Computed values

formula & symmetry & method & result \\
\hline
lanthanum aluminum germanide (La$_{3}$Al$_{3}$Ge$_{2}$) & No. 63 & r2SCAN & resistivity times mean free path along worst axis 29.3 ×10⁻¹⁶ Ω m² \\
intermetallic TiFe$_{6}$Ga & No. 65 & r2SCAN & resistivity times mean free path along worst axis 18.5 ×10⁻¹⁶ Ω m²; spin polarisation of current 48 % \\
intermetallic Y$_{4}$IrGa$_{3}$ & No. 25 & r2SCAN & resistivity times mean free path along worst axis 73.8 ×10⁻¹⁶ Ω m² \\
ReIr2 & Cmcm & r2SCAN & resistivity times mean free path along worst axis 21.4 ×10⁻¹⁶ Ω m² \\
Mg3Ni2PtIn3 & P-62m & r2SCAN & resistivity times mean free path along worst axis 17.3 ×10⁻¹⁶ Ω m² \\
intermetallic V$_{4}$CoIr$_{3}$ & No. 139 & r2SCAN & resistivity times mean free path along worst axis 18.2 ×10⁻¹⁶ Ω m² \\
AgSeS & No. 10 & r2SCAN & resistivity times mean free path along worst axis 17.5 ×10⁻¹⁶ Ω m² \\
Ta$_{2}$TeSe$_{2}$ & No. 11 & r2SCAN & resistivity times mean free path along worst axis 91.7 ×10⁻¹⁶ Ω m² \\
intermetallic Ta$_{6}$Nb$_{5}$Pt & No. 71 & r2SCAN & resistivity times mean free path along worst axis 10.7 ×10⁻¹⁶ Ω m² \\
zirconium gallium carbide (Zr$_{4}$GaC$_{3}$) & No. 194 & r2SCAN & resistivity times mean free path along worst axis 178 ×10⁻¹⁶ Ω m² \\
Ca2W2N5 & C2/m & r2SCAN & resistivity times mean free path along worst axis 799 ×10⁻¹⁶ Ω m² \\
tantalum aluminum boride (Ta$_{4}$AlB$_{10}$) & No. 191 & r2SCAN & resistivity times mean free path along worst axis 16.9 ×10⁻¹⁶ Ω m² \\